First-principles data

Task: estimate the r2SCAN result for InAl5N4As2 (space group R3, rhombohedral) (biaxially strained by +1.6% in the (0001) plane) (remark: without LO-TO splitting).
Answer: highest Γ-point phonon frequency 777 cm-1

Q: What does rVV10 give for ZrPt2SSe5 (space group P3m1, trigonal)?
A: The lowest optical phonon frequency at Γ (imaginary shown as negative) is 25.84 cm-1.